We ran HSE06 on a neutral palladium antisite on the selenium site (next to 4 Ni) in Ni5 Pd1 Se8 in I-4m2, No. 119 (28-atom cell) and found that its mean density of states in a window of roughly ±0.4 eV centred on E_F is 0.332 states/eV per atom.

When rhodium-site cobalt (site 2 of 2) in Nb1 Rh1 in P2/m, No. 10 (1 in 12) is calculated with LDA, the mean density of states in a window of roughly ±0.4 eV centred on E_F is 0.970 states/eV per atom.

We ran r²SCAN+SOC on aluminum-site indium in L12 TiAl3 in Pm-3m, No. 221 (1 in 24) and found that its mean density of states in a window of roughly ±0.4 eV centred on E_F is 0.521 states/eV per atom.

When YZrAs in I4/mmm is calculated with HSE06, the mean density of states in a window of roughly ±0.4 eV centred on E_F is 0.714 states/eV per atom.